Computed values

Crystal	Symmetry	Case	Method	Remark	Griffith mode-I fracture toughness (lowest over the crack front's directions) [MPa m^0.5]	Griffith mode-I fracture toughness (highest over the crack front's directions) [MPa m^0.5]
NbLiO3	#161	decohesion between adjacent (10-10) planes, LiNbO3-type structure	r²SCAN	this method missed its lab check; a lower magnetic state may have been missed; a lower structure may be missing; may depend on the slab's thickness; leaves out plastic flow and lattice trapping	0.65	0.67